Simulation summary

DFT-HSE06 predicts that AlI3 [#14] has a computed lowest direct bandgap of 4.39 eV. DD-r2SCANH with spin-orbit coupling predicts that K4Ge(P2S6)2 [#15] (after r2SCAN+rVV10 structural relaxation) has a computed lowest direct bandgap of 4.07 eV.